Simulation summary

[r2SCAN+rVV10] Li3ScPu2Te6 in C2/m: magnetization M = 0.0 Bohr magnetons per atom
[r2SCAN] La2Mg3Ni2Al in Cm, #8: real part of the dielectric constant at a wavelength of 633 nm = -2.1, optical dielectric constant (imaginary part, 633 nm) = 26
[r2SCAN] BaCaGaGe in Amm2: ε2 at 3 eV excluding the intraband (Drude) term = 11, ε2 at 5 eV excluding the intraband (Drude) term = 5.7
[r2SCAN] Lu(CO3)(OH) in P212121, #19: 2p orbital population per C atom (occupied states) = 1.4, occupied C 2p band center relative to the valence band maximum = -6.10 eV, 2p orbital population per O atom (occupied states) = 4.8, occupied O 2p band center relative to the valence band maximum = -2.91 eV
[r2SCAN] strontium stannate in C2/c, #15, 119Sn Mössbauer spectrum: average isomer shift relative to CaSnO3 or SnO2 = 0.29 mm/s
[r2SCAN] Zr2Mn3Si4 in P21/c: minimum manganese–silicon bond distance d_min = 2.41 angstrom, shortest Si–Si bond length = 2.43 angstrom, minimum zirconium–silicon bond distance d_min = 2.68 angstrom
[r2SCAN] KCr5S8 in C2/m, #12: m*_DOS (electrons) = 3.7 mₑ, effective conduction band density of states (300 K) = 1.8e+20 per cm³, spacing of the two lowest conduction bands in the spin channel of the CBM = 0.05 eV, mh = 1.6 mₑ, hole DOS mass mdh = 2.4 mₑ, effective density of states at the valence band edge at room temperature = 9.3e+19 per cm³
[r2SCAN] Pd8GaSn2 in Immm, #71: density of states at the Fermi level with spin-orbit coupling = 0.30 per eV per atom
[r2SCAN] V5Mo4Pd in P4/mmm, #123: computed Eg = 0.0 eV
[r2SCAN] Zr4C2P in Cmcm: ΔHf = -1.1 eV/atom
[r2SCAN] Hf4AuInN2 in P-6m2, #187: plasma frequency ωp = 3.68 eV, Fermi velocity vF (rms) = 5.33 ×10⁵ m/s, ρλ = 20.3 ×10⁻¹⁶ Ω m², minimum unscreened plasma frequency = 2.43 eV, plasma frequency along the direction where it is highest = 4.16 eV, resistivity scaling figure of merit ρλ for the best axis = 16.0 ×10⁻¹⁶ Ω m²
[r2SCAN+rVV10] La6IrS5 in C2/m, #12 (remark: metallic, and in good metals electrons carry most of the heat): Pugh's ratio B/G = 2.21, longitudinal acoustic velocity = 4.49 km s⁻¹, vt = 2.39 km s⁻¹, average acoustic velocity = 2.67 km s⁻¹, Debye temp. = 269 K, minimum lattice thermal conductivity κ_min = 0.59 W m⁻¹ K⁻¹